At the DFT (PBEsol) level, NaIF2 in P63/mmc (remark: doubtful: the cell is unstable against strain in DFT) shows an elastic stiffness c11 of 36.26 GPa, an elastic stiffness c12 of 13.26 GPa, an elastic stiffness c13 of 15.53 GPa, an elastic stiffness c33 of 51.92 GPa and an elastic stiffness c44 of -26.77 GPa.

According to PET-OMAD-S (machine-learned potential), Cd2AgSn in F-43m (remark: doubtful: the cell is unstable against strain in DFT) has an elastic stiffness c11 of 52.37 GPa, an elastic stiffness c12 of 73.93 GPa and an elastic stiffness c44 of 2.88 GPa.

According to PET-OMat-S (machine-learned potential), In3Ga in Pm-3m (remark: doubtful: the cell is unstable against strain in DFT) has an elastic stiffness c11 of 45.59 GPa, an elastic stiffness c12 of 45.58 GPa and an elastic stiffness c44 of 7.30 GPa.

At the PET-OMAD-S (machine-learned potential) level, NbSi5C6 in P3m1 shows an elastic stiffness c11 of 407.2 GPa, an elastic stiffness c12 of 104.8 GPa, an elastic stiffness c13 of 96.13 GPa, an elastic stiffness c33 of 458.8 GPa and an elastic stiffness c44 of -366.5 GPa.

At the SevenNet-0 (machine-learned potential) level, Li3Te2 in P4mm (remark: doubtful: the cell is unstable against strain in DFT) shows an elastic stiffness c11 of 21.59 GPa, an elastic stiffness c12 of 31.78 GPa, an elastic stiffness c13 of 22.06 GPa, an elastic stiffness c33 of 39.91 GPa and an elastic stiffness c44 of 10.69 GPa.

According to DFT (PBEsol), Cs3RhF6 in R-3 has an elastic stiffness c11 of 44.52 GPa, an elastic stiffness c12 of 28.82 GPa, an elastic stiffness c13 of 25.05 GPa, an elastic stiffness c33 of 43.04 GPa and an elastic stiffness c44 of 9.64 GPa.

According to PET-OMat-S (machine-learned potential), CuGeBi in F-43m has an elastic stiffness c11 of 101.4 GPa, an elastic stiffness c12 of 49.35 GPa and an elastic stiffness c44 of -4.83 GPa.

At the PET-OMat-S (machine-learned potential) level, K2BaS2 in I4/mmm (remark: doubtful: the cell is unstable against strain in DFT) shows an elastic stiffness c11 of 53.30 GPa, an elastic stiffness c12 of 8.03 GPa, an elastic stiffness c13 of 9.08 GPa, an elastic stiffness c33 of 68.25 GPa and an elastic stiffness c44 of -28.09 GPa.

According to DFT (PBEsol), AuCuF6 in R-3 (remark: doubtful: two programs disagree under PBEsol) has an elastic stiffness c11 of 46.44 GPa, an elastic stiffness c12 of -0.66 GPa, an elastic stiffness c13 of 24.41 GPa, an elastic stiffness c33 of 66.24 GPa, a VRH Poisson's ratio of 0.202 and a longitudinal wave velocity of the polycrystalline aggregate of 3.044 km s⁻¹.

At the PET-OMat-S (machine-learned potential) level, PbSiC in P-3m1 (remark: doubtful: the cell is unstable against strain in DFT) shows an elastic stiffness c11 of 70.21 GPa, an elastic stiffness c12 of 33.09 GPa, an elastic stiffness c13 of 21.29 GPa, an elastic stiffness c33 of 66.26 GPa and an elastic stiffness c44 of -15.22 GPa.

According to PET-OMat-S (machine-learned potential), CaSnAs2 in I-42d (remark: doubtful: the cell is unstable against strain in DFT) has an elastic stiffness c11 of 81.86 GPa, an elastic stiffness c12 of 38.84 GPa, an elastic stiffness c13 of 30.91 GPa, an elastic stiffness c33 of 22.41 GPa and an elastic stiffness c44 of 13.36 GPa.

According to PET-MAD-S 1.6 (machine-learned potential), RbSnInBr6 in P312 has an elastic stiffness c11 of 21.41 GPa, an elastic stiffness c12 of 18.61 GPa, an elastic stiffness c13 of 8.92 GPa, an elastic stiffness c33 of 8.62 GPa, an elastic stiffness c44 of 5.92 GPa and a maximum zone-centre phonon frequency ω_max of the modelled cell of 175.3 cm^-1.